| Compound | Space group | Method | Remark | E_f [eV/atom] | experimental value |
|---|---|---|---|---|---|
| Pt2Co2SiGe | P4mm | r2SCAN | - | -0.32 | - |
| PdCu₂Sn₂ | P6̄m2 | PBEsol | - | -0.14 | - |
| Ag₂CdGeSe₃Te | Cm | LDA | doubtful: it includes the strain energy of another functional's geometry | -0.17 | - |
| Rb₃KNa₂Li₂Te₄ | Fmm2 | PBEsol | - | -1.00 | - |
| Sn₃PbSSe₂Te | I4/mmm | PBEsol | - | -0.40 | - |
| InGa₄AlSb₆ | Cm | BLYP | doubtful: it includes the strain energy of another functional's geometry | -0.20 | - |
| Y₃TaO₇ | C222₁ | PBEsol | - | -3.53 | - |
| Cu₃TaNbO₈ | P1 | PBEsol | not the ground state | -1.71 | - |
| β-moly disilicide | - | vdW-DF3-opt1 | - | -0.46 | MoSi2 (I4/mmm): formation enthalpy -131.4 kJ/mol (298 K) |
| Fe₂Pt₂Ni₃ | C2/m | r2SCAN | doubtful: it includes the strain energy of another functional's geometry | -0.17 | - |
| Hf4TiN4 | I4/m | r2SCAN | - | -1.80 | - |
| Sc₆RuGe₂ | P6̄2m | N12 | doubtful: it includes the strain energy of another functional's geometry | -0.60 | - |
| α-magnesium silver antimonide | - | r2SCAN-L | doubtful: it includes the strain energy of another functional's geometry | -0.22 | - |
| Mg₂Cd₂SeTe₃ | Amm2 | LDA | - | -0.60 | - |
| TaMoS3Se | Cm | MACE-MPA-0 (machine-learned potential) | doubtful: it includes the strain energy of another functional's geometry | -0.89 | - |
| InAuAs₂ | C2/m | MACE-MPA-0 (machine-learned potential) | - | -0.10 | - |